Simulation summary

a free-standing (001) film of 6 cation layers cut from polar orthorhombic (Pca21) HfO2, polar axis c, with 2 × (O added as a peroxide) on each face per 26 Å² cell, faces named by its polarization as cut | PBEsol on r2SCAN+rVV10 geometries (remark: not checked against measurements; the film left that phase as it relaxed, and what it became depends on the search; rough, as the bare film leaves this phase) | reaction energy per O added to the bare film as a peroxide from O2 (negative if favourable) 0.215 eV
non-crystalline In–Ga–Zn oxide with [In]:[Ga]:[Zn] = 3:1:1, O atom (bonded to 3 In at 2.03 to 2.11 Å), defect-free, quenched sample 3 | DFT-r2SCAN (remark: such values missed their lab check; a learned potential made the glass) | nuclear quadrupole coupling constant C_Q of ¹⁷O 5.03 MHz | quadrupolar asymmetry parameter η_Q 0.16
ZnSe, As_i center | DFT-r2SCAN | minimum As–Se interatomic distance in charge state +2 2.41 Å | minimum As–Zn interatomic distance in charge state +1 2.29 Å | minimum As–Zn interatomic distance in charge state 0 2.31 Å | minimum As–Zn interatomic distance in charge state -1 2.29 Å
amorphous Al2O3 layer contacted on both sides by W(110), O atom (bonded to 2 Al at 1.81 Å and 1 W at 2.12 Å; 2.1 Å into the amorphous Al2O3 from the electrode's outer plane) in a stack | DFT-r2SCAN (remark: one small model of the interface; the stack has a lower, rebuilt form) | ground-state QTAIM charge of O -1.59 e | electron gain on the core-hole atom in bands within about 1 eV of the Fermi level -0.03
a-ZrO2, one H2 molecule, at one cell's bottleneck, in a ring of 4 Zr and 4 O atoms, centred 0.8 Å from the nearest atom of the undisturbed glass, closest contact H to O 1.92 Å, at the transition state | r2SCAN+rVV10 (remark: a learned potential made the glass; bonds of the glass change; for the intact gas, which may also react with the glass) | net molecular charge (Bader) -0.03 e | bond distance within the molecule 0.767 Å | largest single-atom displacement of the glass network 2.02 Å | strain energy E_strain of the host glass 1.45 eV
wurtzite AlN with Er on 33.3% of the cation sites, stress-free, one quasi-random Al32Er16N48 cell | DFT-HSE06 (remark: the same calculation in r2SCAN+rVV10 missed its lab check) | ε_∞ perpendicular to c 4.90 | extraordinary component of the high-frequency dielectric tensor, E ∥ c 5.03
a-Al2O3 (7.2 OH/nm²), Mo(CO)6 adsorbed on a full inhibitor layer of ethanol (bound by EtOH + OH* → C2H5O* + H2O; 5.4 per nm²), 1.11 nm² cell | transition-state theory on HSE06-D3(BJ)//r2SCAN+rVV10 (remark: not checked against measurements; one patch of a glass that a learned potential made; the slab has a lower form; with estimated vibrations) | Arrhenius activation energy for molecular desorption (250 °C) 0.49 eV | common logarithm of k_des in s⁻¹ for the molecularly adsorbed species leaving intact at 150 °C 10.6 | common logarithm of k_des in s⁻¹ for the molecularly adsorbed species leaving intact at 250 °C 11.7 | common logarithm of k_des in s⁻¹ for the molecularly adsorbed species leaving intact at 350 °C 12.5
the gas-phase reaction Al(nBu)Cl2 → AlHCl2 + C4H8, C4H8: 1-butene | transition-state theory on PBE0-D3(BJ) (remark: not checked against measurements; the saddle lies below the separated products) | log10 k∞ (s⁻¹) at 200 °C -1.9 | log10 k∞ (s⁻¹) at 300 °C 0.7 | log10 k∞ (s⁻¹) at 400 °C 2.6
TaNI2* + HI* formation from Ta(HI)NI2* on the (10-11) plane of ε-TaN with a terminating N layer | harmonic transition-state theory on rev-vdW-DF2 (remark: this method missed its lab check on barriers; the saddle is mainly another motion than the bond's breaking; further bonds break past the saddle) | log10 of the forward rate constant in s⁻¹ at 200 °C 10.1 | log10 of the forward rate constant in s⁻¹ at 300 °C 10.5 | log10 of the forward rate constant in s⁻¹ at 400 °C 10.8 | log10 of the reverse reaction rate per site in s⁻¹ at unit coverages and 300 °C 5.0
clean β-Si3N4(0001) surface, C atom (in C4H11NSi; bonded to 3 H and N; C-N 1.50 Å) of reacted SiMe3(NMe2) (split into C4H11NSi (on N and Si), H (on N) and CH3 (on Si)), coverage 0.67 per nm² | PBEsol ΔSCF on r2SCAN+rVV10 geometries (remark: not checked against measurements; the surface is metastable, as it has a lower form; other products may be lower) | XPS chemical shift of C 1s with respect to C bonded to 3 H and one N in gaseous (dimethylamino)trimethylsilane 1.36 eV
Si(001)-2×1 with H background coverage around the reaction site and one Ga surface atom at the nearest like site not bonded to that site, reaction Si2H6(g) → SiH3* + SiH3* (dissociative adsorption) at the two atoms of one dimer (bare Si and bare Si), no H on Ga, 2.36 nm² cell | rev-vdW-DF2//r2SCAN+rVV10 (remark: not checked against measurements) | E_ads of the unreacted molecule (negative = bound) -0.55 eV | energy of reaction, from isolated reactants to product -2.51 eV
gaseous WF2Cl, name: chlorodifluorotungsten | CCSD(T)//ωB97X-D3(BJ) (remark: not checked against measurements; a ground state's spin is unsure) | adiabatic ionization energy (AIE) 8.41 eV
the reaction Mo(CH2CCH2)* → Mo* + CH2CCH2* on Mo(321) | rev-vdW-DF2 | TS Mo···C distance (bond cleavage) 3.58 Å | ν_imag of the transition state (magnitude, slab frozen) 55 1/cm | Bader charge on the adsorbate in the transition state (net) -0.96 e | ZPE(TS) − ZPE(reactant state) 0.06 eV
Cu [Fm-3m], Sc on Cu's site at the top of the slip by 1/2[1-10] on (110) | RPBE on r2SCAN geometries (remark: not checked against measurements; the reference site may not be converged) | segregation energy at the site closest to the fault plane (negative = bound) -0.226 eV
O dangling bond (backed by one Si) near the interface of SiO2 on Si0.75Ge0.25(110) strained to Si, 5.8 Å into the amorphous SiO2 from interface 1 | DFT-HSE06 (remark: one site in one model) | net magnetic moment (spin only) in charge state 0 1 μ_B | d_min of the O atom (bond to Si, q = 0) 1.652 Å | atomic charge of O in the intrinsic atomic orbital basis, charge state 0 -0.50 e | highest Hirshfeld atomic spin density, on O, q = 0 0.87 μ_B
SiOCH model surface of methylated a-SiO2 (2.8 Si-CH3/nm², 1.4 OH/nm²), reaction O-[C3H9Si]* + Ru(EtCp)(dmpd) → O-Ru(EtCp)* + [C3H9Si]dmpd (Ru(EtCp)(dmpd) = (2,4-dimethylpentadienyl)(ethylcyclopentadienyl)ruthenium) at a full inhibitor layer of (dimethylamino)trimethylsilane (bound by SiMe3(NMe2) + H* → SiC3H9* + C2H7N; 0.7 per nm²), 1.45 nm² cell, gas at 10 Pa | transition-state theory on r2SCAN+rVV10 (remark: not checked against measurements; one patch of a glass that a learned potential made; the slab may have a lower form; with estimated vibrations) | log10 A (s⁻¹), reaction from the adsorbed state, 250 °C 13.7 | log10[k(250 °C)/s⁻¹] for the adsorbed precursor state reacting -17.0
Ru single atom on defective free-standing graphene with one C vacancy, where it lands | r2SCAN+rVV10 (remark: this method missed its lab check) | atom-to-midplane distance of the sheet 1.30 Å
GaN, Ni_Ga center, charge -1, spin 1, about C1 symmetry, nucleus: Ga with 4 N at 1.90 to 1.96 Å, 3.17 Å from the atom with the most spin | r2SCAN on HSE06 geometries (remark: the isotropic part lacks core polarization; in a test radical the isotropic part was over 25% off the all-electron value) | isotropic hf interaction constant a of ⁶⁹Ga 15.0 MHz | ⁶⁹Ga anisotropic hyperfine parameter b (A∥ = a + 2b) 1.11 MHz
perovskite SrTiO3 with 3 Ba for Sr in 4 formula units, lowest arrangement found, (001) film at -1% biaxial strain, space group P4mm | DFT (LDA) (remark: not checked against measurements; functionals give different space groups; for one orientation of the dopants) | elastic strain energy relative to the stress-free state 8.4 meV per formula unit | average in-plane stress (tensile positive) -2.6 GPa
amorphous GaZnO_x (Ga/Zn = 1/1), Zn atom (bonded to 4 O; 3.48 Å from the defect) at interstitial H (charge -1; as H on metal; nearest metals Ga at 1.6 Å, Zn at 2.4 Å, Ga at 3.0 Å, Ga at 3.2 Å and Zn at 3.3 Å) | LAK on r2SCAN geometries (remark: such values missed their lab check; a learned potential made the glass; usually not the lowest form at this charge) | ⁶⁷Zn quadrupole coupling constant (C_Q) -14.5 MHz
gas-phase reaction Mo(thd)3 → Mo(thd)2 + thd, thd: 2,2,6,6-tetramethyl-3,5-heptanedionato | PBE0-D3(BJ) (remark: not checked against measurements) | bond dissociation energy at 298 K (as an enthalpy) 411.0 kJ mol⁻¹ | reaction entropy at 298 K and 1 bar 234 J/(mol K)
zinc-blende SiC, Ta_Si center, charge +1 | DFT-PBEsol (remark: from a small supercell, whose images affect the defect strongly) | shortest Ta–C distance around Ta (×4) 2.02 Å | Ta–C bond-stretching force constant (4 nearest C neighbours) 17.4 eV/Å²
gaseous BeS⁺, doublet, cation of: beryllium monosulfide | ωB97X-D3(BJ) | Be–S distance 1.839 Å
Ta [Im-3m] | DFT-r2SCAN (remark: not checked against measurements) | electron-phonon coupling strength λ 1.01 | transport electron-phonon coupling constant λ_tr 0.975 | Allen-Dynes logarithmic average phonon frequency 12.3 meV [expt.: electron–phonon coupling constant 0.69 (tunnelling)]
amorphous HfO2 film on a monolayer of WSe2, Hf atom (bonded to 1 F at 1.91 Å and 7 O at 2.06 to 2.66 Å; bonded to the added F; 2.7 Å into the amorphous HfO2 from the interface) at an O dangling bond (backed by one Hf) with F in place of the O (charge 0; 1.3 Å into the amorphous HfO2 from the interface) in a stack | r2SCAN ΔSCF on HSE06+D3(BJ) geometries (remark: atoms' shifts narrowly missed their lab check; one small model of the interface; the frozen core made Hf's shifts 21% too large in test molecules) | Hf 4f binding energy shift relative to the average inside the defect-free amorphous HfO2 0.14 eV
gas-phase dissociative ionization e⁻ + Ge(OH)(OiPr) → Ge(OH) + OiPr⁺ (rearranged) + 2 e⁻ | CCSD(T)//ωB97X-D3(BJ) (remark: not checked against measurements) | E_th (thermochemical, 0 K) 9.83 eV
rutile-type TiO2 incorporating 3 Ga on the Ti sublattice and 1 Ga in the interstices per 16 formula units, lowest arrangement found, stress-free, space group P1, the ideal rutile cell's axes a ≤ b | DFT-PBEsol (remark: not checked against measurements; the rutile cell can't hold a distortion that may lower it) | cell parameter a 4.616 Å | unit-cell dimension b 4.711 Å | length of lattice vector c 2.934 Å | V/f.u. 31.89 Å^3 | largest deviation of α, β or γ from 90° 1.0 deg
alpha-CaF2, O_F center | r2SCAN with HSE06 band edges (remark: such peaks were too low in GaN; this method missed its lab check on levels) | emission peak energy for radiative electron capture in charge state 0 3.32 eV
WH2/W(110) | RPBE//rev-vdW-DF2 (remark: the same calculation in rev-vdW-DF2 missed its lab check) | ΔE_f vs. W(s) and H2(g) -0.04 eV
bare TiN(100), reaction MoCl5 → MoCl5* (between the inhibitors) at a full inhibitor layer of benzotriazole (bound by benzotriazole → C6H4N3* + ½ H2; 5.0 per nm²), less one molecule per cell,, 1.78 nm² cell | optB88-vdW//r2SCAN+rVV10 (remark: not checked against measurements) | E(adsorbed products) − E(separated reactants) -1.17 eV
[FeCl6]3- in aqueous media, octahedral, sextet | B3LYP-D4/C-PCM with no outer waters | vibrational ZPE 13.7 kJ mol⁻¹ | harmonic symmetric stretching wavenumber ν_s(Fe–ligand) 243 1/cm | coordination number of Fe 6
HCl on an initially clean (100) surface of TaC, coverage 0.78 per nm², reacted: split into Cl (on Ta) and H (on Ta), 1 Cl-H bond opened | vdW-DF2 (remark: the same calculation in r2SCAN+rVV10 missed its lab check; other products may be lower) | E_ads for reactive adsorption from the gas phase (negative if exothermic) -1.81 eV